Calculated properties

amorphous In-Ga-O with In:Ga = 1:1, In atom (bonded to 5 O; to 6 O without the defect; 3.85 Å from the defect) at an O vacancy (charge +2; the missing O was bonded to 3 In and 1 Ga; nearest metals In at 2.3 Å, Ga at 2.4 Å, In at 2.6 Å, In at 2.8 Å and In at 3.8 Å) by DFT-r2SCAN (remark: such values missed their lab check, which had only other elements; a learned potential made the glass) → quadrupole coupling C_Q of ¹¹⁵In 355 MHz, field-gradient asymmetry η 0.56
AuAl2 (space group Fm-3m), free-standing 0.35 nm thick (111) film, 3 atomic layers, both faces Al-terminated and cut 0.87 Å above the next Au layer by RPBE on rescaled r2SCAN geometries (remark: this method missed its lab check on elements' work functions) → work function 4.03 eV